PBEsol ΔSCF on HSE06 geometries gives a Hf atom (bonded to 4 O at 2.04 to 2.15 Å and 2 N at 2.37 to 2.41 Å; 3.1 Å from the defect's centre; 0.9 Å into the amorphous HfO2 from the interface at the N face (000-1) of GaN) at an N dangling bond (backed by three Ga) (charge 0; spin moment 1 μB; 1.2 Å into the GaN from the interface at the N face (000-1) of GaN) in a stack of GaN(0001)–HfO₂ interface structure (remark: atoms' shifts narrowly missed their lab check; one small model of the interface; the frozen core made Hf's shifts 21% too large in test molecules) an initial-state term of ΔEB(Hf 4f) relative to the same atom in the defect-free model of -0.06 eV and a ΔEB^final(Hf 4f), screening term only, vs. the same atom without the defect of -0.03 eV.